Simulation summary

When SrPbZrRuO6 (I-4, No. 82) is calculated with DFT (PBEsol), the theoretical density is 7.498 g/cm3, the mean distance to the closest neighbouring atom is 2.114 Å, the a is 5.649 Å, the lattice parameter c is 8.095 Å, the average bond length from Sr to its 12 closest atoms is 2.843 Å and the average bond length from Pb to its 12 closest atoms is 2.844 Å.
When Bi2Sb2Se3Te2S (Cm) is calculated with PBE+D3(BJ), the theoretical density is 6.854 g/cm3, the mean distance to the closest neighbouring atom is 2.882 Å, the a is 19.65 Å, the lattice parameter b is 4.138 Å, the lattice parameter c is 7.118 Å and the angle β between the conventional lattice vectors a and c is 96.89 °.
When K3B2TaNb2O12 (Amm2, No. 38) is calculated with r2SCAN meta-GGA, the theoretical density is 4.403 g/cm3, the mean distance to the closest neighbouring atom is 1.841 Å, the a is 3.902 Å, the lattice parameter b is 15.28 Å, the lattice parameter c is 8.826 Å and the average bond length from Ta to its 6 closest atoms is 1.977 Å.
When B8As3PSb4 (I-4m2, No. 119) is calculated with DFT (PBEsol), the theoretical density is 5.598 g/cm3, the mean distance to the closest neighbouring atom is 2.103 Å, the a is 7.019 Å, the lattice parameter c is 9.987 Å, the average bond length from As to its 4 closest atoms is 2.107 Å and the average bond length from P to its 4 closest atoms is 2.029 Å.
When Al4AsP3O16 (I-4, No. 82) is calculated with DFT (PBE), the theoretical density is 2.267 g/cm3, the mean distance to the closest neighbouring atom is 1.614 Å, the a is 7.199 Å, the lattice parameter c is 15.03 Å, the average bond length from As to its 4 closest atoms is 1.712 Å and the average bond length from P to its 4 closest atoms is 1.543 Å.
We ran DFT (PBE) on pyrochlore La2Hf2O7 and found that its theoretical density is 7.807 g/cm3, its mean distance to the closest neighbouring atom is 2.170 Å, its a is 10.83 Å and its average bond length from Hf to its 6 closest atoms is 2.104 Å. In the lab, it shows a density of 7.84 g/cm³ (pyrochlore) and a = 10.78 Å (pyrochlore).
When Te7Se2 (P1, No. 1) is calculated with DFT (PBE), the theoretical density is 5.813 g/cm3, the mean distance to the closest neighbouring atom is 2.740 Å, the a is 7.227 Å, the lattice parameter b is 7.324 Å, the lattice parameter c is 7.339 Å and the average bond length from Te to its 2 closest atoms is 2.817 Å.
We ran DFT (PBE) on ZrGeSi2N4O2 (P1) and found that its theoretical density is 3.565 g/cm3, its mean distance to the closest neighbouring atom is 1.729 Å, its a is 5.168 Å, its lattice parameter b is 5.614 Å, its lattice parameter c is 5.633 Å and its average bond length from Ge to its 4 closest atoms is 1.845 Å.
We ran DFT (PBEsol) on the Co-Pd-Ag-Sn compound CoPd3Ag5Sn3 (P3m1, No. 156) and found that its theoretical density is 10.52 g/cm3, its mean distance to the closest neighbouring atom is 2.703 Å, its a is 4.554 Å, its lattice parameter c is 11.20 Å, its average bond length from Co to its 8 closest atoms is 2.749 Å and its average bond length from Pd to its 8 closest atoms is 2.772 Å.
When SnGe2SiO8 (C2, No. 5) is calculated with r2SCAN meta-GGA, the theoretical density is 3.849 g/cm3, the mean distance to the closest neighbouring atom is 1.712 Å, the a is 7.043 Å, the lattice parameter b is 7.012 Å, the lattice parameter c is 7.339 Å and the angle β between the conventional lattice vectors a and c is 90.20 °.
When Si4GeC3 (P-43m, No. 215) is calculated with DFT (PBEsol), the theoretical density is 3.641 g/cm3, the mean distance to the closest neighbouring atom is 1.991 Å, the a is 4.654 Å, the average bond length from Ge to its 4 closest atoms is 2.204 Å and the average bond length from C to its 4 closest atoms is 1.960 Å.
When AlIn5P3As3 (Pm) is calculated with DFT (PBEsol), the theoretical density is 4.926 g/cm3, the mean distance to the closest neighbouring atom is 2.516 Å, the a is 7.234 Å, the lattice parameter b is 4.182 Å, the lattice parameter c is 10.24 Å and the angle β between the conventional lattice vectors a and c is 90.06 °.
When BeZnGe2As2P2 (C2) is calculated with DFT (PBEsol), the theoretical density is 4.533 g/cm3, the mean distance to the closest neighbouring atom is 2.265 Å, the a is 7.633 Å, the lattice parameter b is 10.82 Å, the lattice parameter c is 5.390 Å and the angle β between the conventional lattice vectors a and c is 134.8 °.
We ran DFT (PBE) on HfZr3C2N2 (Cmmm, No. 65) and found that its theoretical density is 8.384 g/cm3, its mean distance to the closest neighbouring atom is 2.309 Å, its a is 6.568 Å, its lattice parameter b is 9.266 Å, its lattice parameter c is 3.282 Å and its average bond length from N to its 6 closest atoms is 2.320 Å.
When TiZrO4 (titanium zirconium oxide) (P21/c, No. 14) is calculated with DFT (PBEsol), the theoretical density is 4.888 g/cm3, the mean distance to the closest neighbouring atom is 1.970 Å, the a is 5.611 Å, the lattice parameter b is 4.748 Å, the lattice parameter c is 5.626 Å and the angle β between the conventional lattice vectors a and c is 113.0 °. Experiment gives TiZrO4 (orthorhombic, Pbcn) a density of 5.15 g/cm³ (theoretical density from unit cell).
We ran DFT (PBE) on BeGeAsP (Pm, No. 6) and found that its theoretical density is 4.077 g/cm3, its mean distance to the closest neighbouring atom is 2.265 Å, its a is 6.539 Å, its lattice parameter b is 3.782 Å, its lattice parameter c is 6.557 Å and its angle β between the conventional lattice vectors a and c is 109.6 °.